Simulation summary

## aqueous-phase Si–H bond scission by H2O with H₃PO₄ assistance in the Si model cluster Si(SiH₃)F₂-H, plus 3 explicit H2O, etchant conc. 1 M, proceeding associatively
ωB97M-V/SMD//B3LYP-D4 results
remark: this method missed its lab check
gas-phase electronic contribution to the activation free energy at 25 °C: -3.0 kJ mol⁻¹
implicit solvation contribution to the free energy barrier at 25 °C: 33.8 kJ mol⁻¹
ZPE contribution to ΔG‡ at 25 °C: -9.6 kJ mol⁻¹
thermal enthalpy contribution to ΔG‡ at 25 °C: -1.2 kJ mol⁻¹
entropic component of the activation free energy (−TΔS, 25 °C): 51.9 kJ mol⁻¹

## wet-etch step in which HBr in water breaks the Al-N bond of the AlN cluster model Al(OH)₂(H₂O)-NHAl(OH)₂(H₂O), 3 additional explicit water molecules, 1 M preassociated etchant, incoming ligand binds to the metal first
ωB97M-V/SMD//B3LYP-D4 results
remark: this method missed its lab check; the metal has fewer neighbors than in many solids, so may react far more easily than its film; the metal may hold too few waters; ωB97M-V's barriers on metals are below measured ones; forms with a further bridge, which can be much lower, were left out
gas-phase electronic contribution to the activation free energy at 25 °C: 71.3 kJ mol⁻¹
implicit solvation contribution to the free energy barrier at 25 °C: 7.3 kJ mol⁻¹
ZPE contribution to ΔG‡ at 25 °C: -1.9 kJ mol⁻¹
thermal enthalpy contribution to ΔG‡ at 25 °C: -1.4 kJ mol⁻¹
entropic component of the activation free energy (−TΔS, 25 °C): 2.8 kJ mol⁻¹

## the aqueous cleavage of the Si-F bond of Si(SiH3)3-F (a cluster model of silicon after a halogen's etch) by acid hydrolysis with H3O⁺, 6 further explicit waters, etchant at 1 mol/L, direct path with no adduct
ωB97M-V/SMD//B3LYP-D4 results
remark: this method missed its lab check; probably too high, as the hydronium must stay beside the bond
gas-phase electronic contribution to the activation free energy at 25 °C: 37.5 kJ mol⁻¹
implicit solvation contribution to the free energy barrier at 25 °C: -24.1 kJ mol⁻¹
ZPE contribution to ΔG‡ at 25 °C: -4.4 kJ mol⁻¹
thermal enthalpy contribution to ΔG‡ at 25 °C: 2.7 kJ mol⁻¹
entropic component of the activation free energy (−TΔS, 25 °C): 46.4 kJ mol⁻¹

## cleavage of the Si–O bond in the Ga silicate model cluster SiF₃-OGa(OH)₂(H₂O) by aqueous H₃PO₄, plus 3 explicit H2O, etchant conc. 1 M, proceeding associatively
ωB97M-V/SMD//B3LYP-D4 results
remark: this method missed its lab check; the metal has fewer neighbors than in many solids, so may react far more easily than its film; the metal may hold too few waters; forms with a further bridge, which can be much lower, were left out
gas-phase electronic contribution to the activation free energy at 25 °C: 55.1 kJ mol⁻¹
implicit solvation contribution to the free energy barrier at 25 °C: -18.4 kJ mol⁻¹
ZPE contribution to ΔG‡ at 25 °C: -0.9 kJ mol⁻¹
thermal enthalpy contribution to ΔG‡ at 25 °C: -3.8 kJ mol⁻¹
entropic component of the activation free energy (−TΔS, 25 °C): 9.1 kJ mol⁻¹